Simulation summary

| Formula | System | Theory | ZPE correction [eV] |
|---|---|---|---|
| gaseous TiCl4(py)⁻ | doublet, anion of: tetrachloro(pyridine)titanium | ωB97X-D3(BJ) | 2.618 |
| gaseous ScCl3(py) | name: trichloro(pyridine)scandium | ωB97X-D3(BJ) | 2.605 |
| gaseous In(OH)(Me-amd)2⁺ | doublet, cation of: bis(N,N'-dimethylacetamidinato)(hydroxo)indium | ωB97X-D3(BJ) | 7.500 |
| gaseous Zr(NMe2)3(SMe)⁻ | doublet, anion of: tris(dimethylamido)(methanethiolato)zirconium | ωB97X-D3(BJ) | 7.622 |
| gaseous TePh2 | name: diphenyltellurium | ωB97X-D3(BJ) | 4.979 |
| gaseous Zr(tBu)(OMe)3 | name: (tert-butyl)trimethoxozirconium | ωB97X-D3(BJ) | 6.659 |
| gaseous W(CO)5(py)⁺ | doublet, cation of: pentacarbonyl(pyridine)tungsten | ωB97X-D3(BJ) | 3.616 |
| gaseous Fe(CO)4(NMe3) | name: tetracarbonyl(trimethylamine)iron | ωB97X-D3(BJ) | 4.342 |
| gaseous Sc(OH)(OiPr)2⁺ | doublet, cation of: hydroxodiisopropoxoscandium | ωB97X-D3(BJ) | 5.667 |